Calculated properties

* La1 O1 Si1 (space group P3̄m1, No. 164): r²SCAN, with independent particles imaginary part of the film's refractive index at 193 nm 1.97, film refractive index at 193 nm 1.60, film thickness required to reach an optical density of 3 at 193 nm 55 nm
* HgTaSe2 (space group P-6m2): r²SCAN+rVV10, with independent particles imaginary part of the film's refractive index at 193 nm 2.10, film refractive index at 193 nm 1.88, film thickness required to reach an optical density of 3 at 193 nm 51 nm
* S1 Se1 Si1 (space group C2/m, No. 12): r²SCAN with the gap of HSE06, with independent particles imaginary part of the film's refractive index at 193 nm 1.06, film refractive index at 193 nm 2.74
* B2 Ir3 Th1 (space group P6/mmm, No. 191): r²SCAN, with independent particles imaginary part of the film's refractive index at 193 nm 1.99, film refractive index at 193 nm 2.40, film thickness required to reach an optical density of 3 at 193 nm 52 nm
* Ge3 Li1 N4 (space group Imm2, No. 44): r²SCAN+rVV10 with the gap of HSE06, with independent particles imaginary part of the film's refractive index at 193 nm 0.88, film refractive index at 193 nm 2.41
* Ba4 Ca1 Nb2 O12 Ti1 (space group P6₃mc, No. 186): r²SCAN with the gap of HSE06, with independent particles imaginary part of the film's refractive index at 193 nm 0.90, film refractive index at 193 nm 2.44
* Ca2PdSi (space group P21/m): r²SCAN, with independent particles imaginary part of the film's refractive index at 193 nm 1.40, film refractive index at 193 nm 1.09
* CaCuGe3 (space group P2/m): r²SCAN, with independent particles imaginary part of the film's refractive index at 193 nm 2.14, film refractive index at 193 nm 1.23, film thickness required to reach an optical density of 3 at 193 nm 52 nm
* ScW2B6 (space group R-3m): r²SCAN, with independent particles imaginary part of the film's refractive index at 193 nm 1.88, film refractive index at 193 nm 2.14, film thickness required to reach an optical density of 3 at 193 nm 56 nm
* Ge1 S1 Se1 (space group Cc, No. 9): r²SCAN with the gap of HSE06, with independent particles imaginary part of the film's refractive index at 193 nm 1.65, film refractive index at 193 nm 2.42
* B2 Os2 Sr1 (space group Fddd, No. 70): r²SCAN, with independent particles imaginary part of the film's refractive index at 193 nm 1.72, film refractive index at 193 nm 1.96, film thickness required to reach an optical density of 3 at 193 nm 61 nm
* Ca1 Ge1 N2 (space group Pca2₁, No. 29): r²SCAN with the gap of HSE06, with independent particles imaginary part of the film's refractive index at 193 nm 1.08, film refractive index at 193 nm 2.61